DFT results

1. Ba₂AgIn₂ [C2/m]: r²SCAN volume 34.5 Å³ per atom
2. indium(I) selenide (In₂Se) [P6₃/mmc]: HSE06 calculated band gap 0.00 eV
3. RbPaVO₅ [C2/c]: r²SCAN nearest neighbours (V–O) 1.78 Å, nearest neighbours (Pa–O) 2.12 Å, nearest neighbours (Rb–O) 2.71 Å
4. Rb₂Tl₂SnCl₆ [C2/m]: r²SCAN+rVV10 shifted to the HSE06 gap refractive index at 589 nm (at 32° from c) 1.91, refractive index at 589 nm (along b) 1.98, refractive index at 589 nm (at 52° from a) 1.98
5. TaPt3Zn2 [P4/mmm]: r²SCAN states at the Fermi level 0.34 per eV per atom
6. Cr₂IrAl₂B₂ [Cmmm]: r²SCAN elastic constant (C44) 166 GPa, elastic constant (C55) 195 GPa, elastic constant (C66) 170 GPa
7. BiAlTeO₆ [P3̄1c]: r²SCAN calculated least direct gap 3.20 eV, calculated band gap with spin-orbit coupling 2.58 eV
8. MoO3 [Cmcm]: r²SCAN + SOC valence spin splitting 0.00 meV, valence spin splitting coefficient α 0.00 eV Å, conduction spin splitting 0.00 meV, conduction spin splitting coefficient α 0.00 eV Å